Calculated properties

Q: What does transition-state theory on optB88-vdW//r²SCAN+rVV10 give for the reaction O-H* + MoCl5 → O-MoCl4* + HCl at a full inhibitor layer of trimethoxy(propyl)silane (bound by Si(nPr)(OMe)3 + H* → SiC5H13O2* + CH4O; 2.0 per nm²) on amorphous TiO$_2$ surface bearing 4.1 OH groups per nm² (cell footprint 1.46 nm², gas pressure set to 10 Pa) (remark: not checked against measurements; from a constrained structure, not a true saddle; one patch of a glass that a learned potential made; the separated products may be too high; with estimated vibrations)?
A: The log10 of the net rate per site in s⁻¹ at 250 °C, ignoring competing reactions is -1.0, the log10 of the net rate per site in s⁻¹ at 400 °C, ignoring competing reactions is -1.1 and the log10 of the net rate per site in s⁻¹ at 550 °C, ignoring competing reactions is -1.2.

Q: What does transition-state theory on rev-vdW-DF2//r²SCAN+rVV10 give for the reaction O-H* + SiMe2(nOct)(NMe2) → O-SiMe2(nOct)* + HNMe2 (SiMe2(nOct)(NMe2) = (dimethylamino)dimethyl(octyl)silane) on amorphous Al$_2$O$_3$ surface bearing 7.2 OH groups per nm² (cell footprint 2.22 nm², gas pressure set to 10 Pa) (remark: this method missed its lab check on sticking probabilities; a lower path may exist; one patch of a glass that a learned potential made; the slab has a lower form)?
A: The lg(k$_{rev}$/s⁻¹), T = 250 °C is -0.3 and the log10 of the reaction probability per surface collision at 250 °C is -6.9.

Task: estimate the PBEsol result for $\mathrm{S_{Ge}}$ in diamond-cubic germanium (at the measured lattice, charge +2, Td symmetry, atom: the defect's S, with 4 Ge as neighbours).
Answer: Einstein wavenumber ν̃_E in the stiffest direction with the remaining atoms held fixed (supercell of 64 sites, one k-point) 218 cm^-1

Q: What does rev-vdW-DF2 give for CCHCCHC(a) → CCHC(a) + CHC(a) on the cobalt (0001) surface (remark: not checked against measurements)?
A: The reaction energy at infinite separation of the adsorbed species is 0.32 eV.

Task: estimate the harmonic transition-state theory on optB88-vdW//rev-vdW-DF2 result for the decomposition of CH$_3$NCH* into CH$_2$NCH* and H* over Ni/Si-terminated NiSi(010) (lattice constants ordered b < a < c) (remark: the same calculation in rev-vdW-DF2 missed its lab check on barriers).
Answer: log10 k$_f$(200 °C) in s⁻¹ 5.1, log10 k$_f$(300 °C) in s⁻¹ 6.3, log10 k$_f$(400 °C) in s⁻¹ 7.1 and log10 k$_b$ (s⁻¹ per site, unit coverages) at 300 °C 7.2

Task: estimate the harmonic transition-state theory on r²SCAN+rVV10//rev-vdW-DF2 result for the cyclo[CH$_2$CH$_2$CH$_2$CH$_2$CH](a) → cyclo[CH$_2$CH$_2$CH$_2$CHCH](a) + H(a) step on a Mo$_3$Si(110) slab with Si termination (remark: the same calculation in rev-vdW-DF2 missed its lab check on barriers).
Answer: log10 k$_f$(200 °C) in s⁻¹ 1.7, log10 k$_f$(300 °C) in s⁻¹ 3.6, log10 k$_f$(400 °C) in s⁻¹ 5.0 and log10 k$_b$ (s⁻¹ per site, unit coverages) at 300 °C 9.4

Q: What does RPBE give for the face-centred cubic Rh(001) / O / face-centred cubic Rh(001) stack with O at 3.5 × 10¹⁴ cm⁻² (layers listed bottom to top, close-packed directions aligned) (remark: the same calculation in r2SCAN missed its lab check; an idealized interface)?
A: The work of separation at the weakest cut is 3.05 J m⁻².

Task: estimate the r²SCAN-D4//ωB97X-D3(BJ) result for gaseous H3PO3 (name: phosphonic acid) (remark: this method's mean absolute error is over its lab check's limit).
Answer: vertical ionization energy 11.18 eV

Task: estimate the r²SCAN+rVV10//rev-vdW-DF2 result for adsorbed TiF$_3$ on the Al-terminated γ-TiAl(110) surface (remark: the same calculation in rev-vdW-DF2 missed its lab check; the energy of spin polarization is rev-vdW-DF2's; the slab's lower magnetic state isn't used).
Answer: ΔE$_{ads}$ (negative for stable adsorption) -2.85 eV and formation energy referenced to solid Ti and gas-phase HF and H$_2$ -6.32 eV

Q: What does r²SCAN+rVV10 + spin-orbit coupling give for Ta on Zr's site beside an adatom of H in free-standing monolayer 1T-ZrS2 (remark: depends on the cell's size; the same atoms are lower as another defect; such values missed their lab check)?
A: The transition level ε(0/-) measured from the VBM is 1.70 eV, the transition level ε(0/-) measured down from the CBM is -0.20 eV and the position of the 0/-1 defect transition level relative to E$_{vac}$ is -5.06 eV.

Task: estimate the r²SCAN on r²SCAN+rVV10 geometries result for a C atom (bonded to 3 H and O) of intact adsorbed SiMe3(OMe) on adsorbate-free W (110) facet (adsorbed at an areal density of 0.88/nm²).
Answer: net Bader charge of the carbon atom in the ground state 0.42 e, Bader charge of C with the core hole (hole charge included) -0.64 e and increase in the adsorbate's Bader electron population with the core hole (an overestimate of the charge transfer) 0.47

Q: What does transition-state theory on r²SCAN+rVV10 give for the reaction [C2F3O2]* + Mo(CO)6 → [C2F3O2]Mo(CO)5* + CO at a full inhibitor layer of CF3COOH (bound by CF3COOH + OH* → C2O2F3* + H2O; 3.4 per nm²) on amorphous SiO$_2$ surface bearing 4.1 OH groups per nm² (cell footprint 1.45 nm², gas pressure set to 10 Pa) (remark: not checked against measurements; an unconfirmed saddle; one patch of a glass that a learned potential made; the slab has a lower form; with estimated vibrations)?
A: The log10 of the net rate per site in s⁻¹ at 150 °C, ignoring competing reactions is -10.1, the log10 of the net rate per site in s⁻¹ at 250 °C, ignoring competing reactions is -8.1 and the log10 of the net rate per site in s⁻¹ at 350 °C, ignoring competing reactions is -6.8.

Task: estimate the r²SCAN+rVV10 result for a surface N atom (bonded to 2 H, and to Si of the adsorbate; accepting an H bond from N, donating an H bond to N; 1.0 Å above the adsorbate-free surface's top heavy atom) beside reacted SiF2 (turned into F2H2NSi (with NH2 from the slab, on Si)) on β-Si3N4(0001) with 6.0 NH2 and 6.0 NH per nm² (coverage 0.67 per nm²) (remark: other products may be lower).
Answer: N–H bond length 1.01 Å, nitrogen–silicon bond distance to the adsorbate 1.70 Å, H···acceptor distance of the hydrogen bond accepted from N 2.32 Å and H···acceptor distance of the hydrogen bond donated to N 2.36 Å

Task: estimate the r²SCAN + Boltzmann transport with a constant mean free path result for MAX-phase V$_2$GeC (at the r2SCAN equilibrium geometry) (remark: not checked against measurements).
Answer: three-axis average of the transverse orbital MR at a field-mean free path product of 100 T nm 0.75 %, three-axis average of the transverse orbital MR at a field-mean free path product of 1000 T nm 33 %, three-axis-averaged longitudinal orbital magnetoresistance at Bλ = 100 T·nm 0.21 % and three-axis-averaged longitudinal orbital magnetoresistance at Bλ = 1000 T·nm 5.9 %

Task: estimate the r²SCAN ΔSCF on r²SCAN+rVV10 geometries result for a B atom (bonded to 3 Cl, and to Ir of the surface) of intact adsorbed BCl3 on adsorbate-free Ir (111) facet (adsorbed at an areal density of 0.98/nm²) (remark: its lab check passed, but had no case like this; at best metastable, as a reacted form is lower).
Answer: B 1s binding energy (referenced to the Fermi level, calibrated to one measured line) 190.79 eV

Q: What does r²SCAN+rVV10 give for ZrO$_2$:Mn (Pca2₁, 9.38% cation-site substitution, 4.69% of O sites vacant for charge balance) (relaxed lattice parameters and positions (zero stress), one Zr$_{29}$Mn$_3$O$_{61}$ SQS, no configurational averaging) (remark: a more distorted form of the stress-free polar phase is lower)?
A: The mean Z* of Mn is 2.45 e, the mean Z* of Zr is 5.32 e and the mean Z* of O is -2.65 e.

Q: What does transition-state theory on r²SCAN+rVV10 (no better than guessing on published processes) give for the initial uptake of bis(tert-butylimido)bis(dimethylamido)molybdenum after the inhibitor (dimethylamino)trimethylsilane (100 Pa; a full layer wherever it stays) on pristine Mo(110) compared to a-SiO$_2$ with a surface OH density of 4.1 per nm² (precursor pressure of 10 Pa) (remark: this method missed its lab check on sticking probabilities; first steps on ideal surfaces, not a film's selectivity; one patch of a glass that a learned potential made; the slab has a lower form; this approach missed its lab check on selectivity; uptake on Mo(110) may be too low; uptake on SiO2 is rough)?
A: The log10[uptake rate on Mo(110) / uptake rate on SiO$_2$] at 150 °C is 18.7.

Q: What does r²SCAN with a full core hole give for an O atom (neighbours Ga at 1.93 Å (which has 5 O), In at 2.05 Å (5 O), In at 2.10 Å (6 O), Zn at 2.34 Å (5 O)) in non-crystalline InGaZnO$_4$ (melt-quench model no. 1, without defects, 1 eV smearing, energy calibration from the experimental ZnO peak position) (remark: not checked against measurements; a learned potential made the glass)?
A: The X-ray absorption cross-section σ at O K-edge peak 1 of 2 is 1.02 Mb and the O K-edge absorption cross section at the 2nd of 2 peaks is 0.80 Mb.

Q: What does r²SCAN-D4//ωB97X-D3(BJ) give for dissociative electron attachment to gas-phase In(CF$_3$) giving In⁻ + CF$_3$ (remark: not checked against measurements; an atom's spin-orbit lowering may be too small)?
A: The thermochemical threshold at 0 K is 1.80 eV.

Q: What does r²SCAN give for O on S's site next to a vacancy of Mo in 2H-MoS2 in P63/mmc (2H polytype, at the measured lattice, charge -2, atom: O with 2 Mo at 1.91 to 2.00 Å, part of the defect)?
A: The net Bader charge on O in the ground state is -0.96 e.

Q: What does r²SCAN ΔSCF on r²SCAN+rVV10 geometries give for a surface Ru atom (bonded to 6 Al and 4 Ru, and to W of the adsorbate; 0.4 Å below the adsorbate-free surface's top heavy atom) beside intact adsorbed WF6 on bare RuAl(110) (coverage 1.00 per nm²) (remark: its lab check passed, but had no case like this; partly dissociated, with a bond stretched by over 18%; at best metastable, as a reacted form is lower)?
A: The Ru 3d5/2 BE shift from the substrate signal is 0.50 eV, the initial-state contribution to the substrate-referenced ruthenium 3d5/2 binding-energy shift is 0.38 eV and the final-state (screening) contribution to the Ru 3d5/2 binding energy shift from the substrate line is 0.12 eV.

Q: What does r²SCAN+rVV10 give for a parallel-plate capacitor of wurtzite-type Al$_{0.67}$Sc$_{0.33}$N(0001) with both Pt(111) plates grounded (8 cation planes thick, ordered alloy with zigzag chains of the rarer cation, fcc Pt strained to fit the film, abrupt single-domain model, with 1/3 N removed and 1/3 O added for each outermost cation at its top interface, polarized toward the top interface, at the interface that the polarization points toward) (remark: not checked against measurements)?
A: The furthest extent of the film's oxygen beyond its last cation layer towards the electrode is -0.68 Å.

Q: What does RPBE-D3//r²SCAN+rVV10 give for C$_2$H$_6$ adsorbed on the fluorinated m-HfO$_2$($\bar{1}$11) surface with a surface F density of 18.3 nm⁻² (undissociated, 0.76 molecules/nm²) (remark: not checked against measurements; the surface is metastable, as it has a lower form)?
A: The binding energy to the surface (negative if bound) is -0.22 eV.

Task: estimate the rev-vdW-DF2 result for CuI adsorbed on Al-terminated θ-CuAl2(001) precovered with 10.9 Al per nm² (simulation cell of 1.46 nm² in the surface plane) (remark: an adsorbed state may be short-lived; it may split as it lands).
Answer: nearest-neighbour Cu_ads–Al_surf distance 2.46 Å, nearest-neighbour I_ads–Al_surf distance 2.65 Å and Cu–I bond length in the adsorbate 2.94 Å